First-principles data

We ran rev-vdW-DF2 on MeNCH2 adsorbed on bare Cu(111) (intact molecule, surface coverage 1.14 nm^-2) and found that its shortest N-Cu bond length between adsorbate and surface is 2.07 angstrom.